unsupported (001) nanosheet comprising 12 cationic layers of orthorhombic Pca21-ZrO2, polar axis [001], adsorbed species: OH⁻ (positive face) and H⁺ (negative face), 1 each per 27 Å² by r²SCAN+rVV10 (remark: not checked against measurements) → effective coordination number (ECoN) of cation layer 1 from the positive polar face 5.5, effective coordination number (ECoN) of cation layer 2 from the positive polar face 6.8, effective coordination number (ECoN) of cation layer 3 from the positive polar face 6.8, effective coordination number (ECoN) of cation layer 4 from the positive polar face 6.8, effective coordination number (ECoN) of cation layer 5 from the positive polar face 6.8, effective coordination number (ECoN) of cation layer 6 from the positive polar face 6.8
Ta3Ru5B2 (P4/mbm), r2SCAN structure by r²SCAN + Boltzmann transport with a constant mean free path (remark: this method missed its lab check; so anisotropic that a polycrystal's value can lie far from the mean) → apparent carrier concentration from the magnitude of the mean Hall coefficient at 295 K 0.215 ×10²² cm⁻³
coherent epitaxial Mo film on V(110) by r²SCAN+rVV10 (remark: this method missed its lab check on wetting; the program warned about an electronic state; the slab's magnetism may be an artefact) → wetting energy per atom for monolayer 1 (relative to unstrained bulk metal, negative if wetting is favorable) -0.08 eV, γ(1 ML/substrate) − γ(bare substrate), with μ_metal = E_bulk -0.20 J/m², monolayer binding energy per adatom, relative to atoms in vacuum, for the first ML (> 0 if bound) 6.07 eV, burial energy per atom of the first monolayer, below the substrate's top layer 0.11 eV
borophosphosilicate glass (Si28B6P4O75, B:P:Si = 3:2:14), reaction B-O + H2 → B-H + H-O of one molecule with one B-O bond, B–O scission at a site chosen as representative, 1.35 Å bond, target B bound to 3 O, leaving-group O shared by 1 B and 1 Si with a bridging angle of 142° by r²SCAN+rVV10 (remark: this method missed its lab check on reaction energies; the glass is a bond-switching model) → energy of reaction from the separated gas molecule and glass, negative when energetically favored 0.91 eV
the reaction TiCl3* → TiCl2* + Cl* on Si-terminated TiSi(210) (axes b < c < a) by harmonic transition-state theory on r²SCAN+rVV10//rev-vdW-DF2 (remark: the same calculation in rev-vdW-DF2 missed its lab check on barriers) → 200 °C forward rate constant, log10(k/s⁻¹) 5.7, 300 °C forward rate constant, log10(k/s⁻¹) 6.9, 400 °C forward rate constant, log10(k/s⁻¹) 7.8, log10 of the reverse rate constant in s⁻¹ at 300 °C, per site at unit coverages 10.9
α-Al2O3, complex formed by a N dopant on an O site and a N dopant on an O site, charge -1, spin 1/2, about C1 symmetry, nucleus: Al with 2 N at 1.84 to 1.99 Å and 4 O at 1.87 to 2.09 Å, 1.99 Å from the atom with the most spin by DD-PBE0 on HSE06 geometries (remark: the sign means little, as η is near 1) → aluminum-27 nuclear quadrupole coupling eQV_zz/h -9.60 MHz
otherwise Br-covered Si(001)-2×1, reaction BH3(g) → BH2* + H* (dissociative adsorption) at the two atoms of one dimer (bare Si and bare Si), 2.36 nm² cell by r²SCAN+rVV10 (remark: this method missed its lab check on barriers; a higher saddle may lie on the way; the saddle covers only a later part of the step) → activation energy from the start of the reaction path 0.04 eV, transition-state energy relative to the separated reactants -2.27 eV, reverse barrier 0.05 eV
the gas-phase dissociative electron attachment e⁻ + CuCp(CNMe) → Cu(CNMe)⁻ (as loosely held pieces) + Cp, CNMe: methyl isocyanide by r²SCAN-D4//ωB97X-D3(BJ) (remark: not checked against measurements) → reaction threshold energy from thermochemistry at 0 K 3.20 eV
the reaction Ti(NH)Cl* + H* → Ti(NH)* + HCl* on N/Ti-terminated TiN(100) by optB88-vdW//rev-vdW-DF2 (remark: the same calculation in rev-vdW-DF2 missed its lab check; the saddle is only one stage's, and another may be higher; freeing the products takes more than this barrier; a lower minimum lies just before the saddle; DFT didn't follow the whole path; a reactant or product has no intact minimum) → transition-state energy relative to the separately adsorbed reactants 2.48 eV
Si0.5Ge0.5(100)-(2×1), with one Cl on each dimer atom versus amorphous SiO2 with 4.1 OH per nm², initial uptake of Ge2H6 with no inhibitor, precursor at 10 Pa by transition-state theory on optB88-vdW//r²SCAN+rVV10 (no better than guessing on published processes) (remark: r2SCAN+rVV10 missed its lab check on sticking probabilities; first steps on ideal surfaces, not a film's selectivity; one patch of a glass that a learned potential made; the limits are for a further step that takes 1 s or no time; the slab has a lower form; this approach missed its lab check on selectivity; uptake on Cl-terminated SiGe may be too low) → lower bound on log₁₀ of the uptake rate on Cl-passivated SiGe relative to that on SiO2 (T = 400 °C) -6.6, lower bound on log₁₀ of the uptake rate on Cl-passivated SiGe relative to that on SiO2 (T = 500 °C) -7.5, lower bound on log₁₀ of the uptake rate on Cl-passivated SiGe relative to that on SiO2 (T = 600 °C) -8.2, upper bound on the difference in log10 uptake rate at 400 °C (Cl-terminated SiGe minus SiO2) 0.2, upper bound on the difference in log10 uptake rate at 500 °C (Cl-terminated SiGe minus SiO2) 0.2, upper bound on the difference in log10 uptake rate at 600 °C (Cl-terminated SiGe minus SiO2) 0.2
the aqueous cleavage of the Ge-H bond of GeH(GeH3)2-H (a cluster model of germanium) by HF2⁻, 3 further explicit waters, etchant at 1 mol/L, direct path with no adduct by PBE0-D3(BJ)/SMD//B3LYP-D4 (remark: this method missed its lab check; the change with temperature is unreliable; ωB97M-V's barriers for Ge and SiGe are far above those from measured etch rates) → log10(k_Eyring/s⁻¹) per bond at 80 °C with 1 mol/L etchant -8.5
clean Ru(0001), surface Ru atom (bonded to 9 Ru, and to N and C of the adsorbate; 0.1 Å above the adsorbate-free surface's top heavy atom; one of 2 alike) beside intact adsorbed 1,2,4-triazole, adsorbed at an areal density of 0.99/nm² by PBEsol ΔSCF on r²SCAN+rVV10 geometries (remark: its lab check passed, but had no case like this) → binding energy of the Ru 3d5/2 photoemission line (zero at the Fermi level, calibrated using one measured line) 279.78 eV, Ru 3d5/2 chemical shift referenced to the substrate's own Ru 3d5/2 line -0.21 eV